{"formula": "Li2MgHgF6", "sg": "R3, No. 146", "case": "+1% uniaxial strain along [0001]", "xc": "M06-2X", "calculated electronic band gap [eV]": 8.57}
{"formula": "ZrNi4Ag", "sg": "F-43m, No. 216", "case": "+1.2% biaxial strain in the (001) plane", "xc": "GGA-PBEsol", "calculated electronic band gap [eV]": 0.00}
{"formula": "GeSe2", "sg": "Fdd2, No. 43", "xc": "SCAN", "calculated electronic band gap [eV]": 1.84, "experiment": "GeSe2 (amorphous): optical gap = 2.18 eV (298 K, Tauc gap)"}
{"formula": "BaGaAlS4", "sg": "P4/nbm, No. 125", "xc": "DD-r2SCANH", "calculated electronic band gap [eV]": 4.70}
{"formula": "CaMg2AsSb", "sg": "P3m1, No. 156", "xc": "HSE", "calculated electronic band gap [eV]": 1.57}
{"formula": "VWRhPt", "sg": "Pmmm, No. 47", "case": "+4.5% shear strain between [100] and [001]", "xc": "HSEsol", "calculated electronic band gap [eV]": 0.00}
{"formula": "La4Ga2Si3Ge3", "sg": "C2, No. 5", "xc": "HSE", "calculated electronic band gap [eV]": 0.00}
{"formula": "In2Sc2Ni", "sg": "Fmmm, No. 69", "xc": "HSE12s", "calculated electronic band gap [eV]": 0.00}
{"formula": "MgCd2Zn4O7", "sg": "Cm, No. 8", "case": "+1% biaxial strain in the (001) plane", "xc": "HSE", "calculated electronic band gap [eV]": 2.12}
{"formula": "ordered Sn0.2Si0.8", "sg": "C2/m, No. 12", "xc": "SCAN", "calculated electronic band gap [eV]": 0.39}
{"formula": "WVS3Se", "sg": "P3m1, No. 156", "case": "+1.5% biaxial strain in the (0001) plane", "xc": "HSE06+D3(BJ)", "calculated electronic band gap [eV]": 0.00}
{"formula": "ZnInAlS4", "sg": "I-4", "xc": "HSE", "calculated electronic band gap [eV]": 3.30}
{"formula": "Pd2LiCd5", "sg": "Cmmm, No. 65", "xc": "AM05", "calculated electronic band gap [eV]": 0.00}
{"formula": "Ca2La4Mn2ON", "sg": "I4/mmm, No. 139", "xc": "HSE", "calculated electronic band gap [eV]": 0.00}
{"formula": "n = 2 Ruddlesden–Popper Sr3Ti2O7", "case": "+0.75% shear strain between [100] and [001]", "xc": "HSE", "calculated electronic band gap [eV]": 3.43, "experiment": "unstrained Sr3Ti2O7 (layered perovskite, I4/mmm): band gap = 3.2 eV"}
{"formula": "ZrTaNb2Ge2", "sg": "P4mm, No. 99", "xc": "HSE", "calculated electronic band gap [eV]": 0.00}
{"formula": "ZnHfO3", "sg": "R3c, No. 161", "xc": "LDA", "calculated electronic band gap [eV]": 3.52}
{"formula": "Rh5Cd", "sg": "P4/mmm, No. 123", "xc": "PBEsol+DMFT", "calculated electronic band gap [eV]": 0.00}
{"formula": "MoW3O12", "sg": "P1", "xc": "r²SCAN", "calculated electronic band gap [eV]": 2.15}
{"formula": "BaCu2TiO3Se", "sg": "P1, No. 1", "xc": "HSE", "calculated electronic band gap [eV]": 3.15}
{"formula": "Rb2CdGeS4", "sg": "I-4, No. 82", "case": "on the lattice of K2CdGeS4", "xc": "SCAN", "calculated electronic band gap [eV]": 2.79}
{"formula": "WSi", "sg": "P2_13, No. 198", "case": "on the lattice of CrSi", "xc": "LAK", "calculated electronic band gap [eV]": 0.00}
{"formula": "Ti2Mo2C3", "sg": "C2/m, No. 12", "case": "+2.25% biaxial strain in the (001) plane", "xc": "LDA", "calculated electronic band gap [eV]": 0.00}
{"formula": "SnZn4SSe4", "sg": "R3m, No. 160", "xc": "HSE12s", "calculated electronic band gap [eV]": 0.80}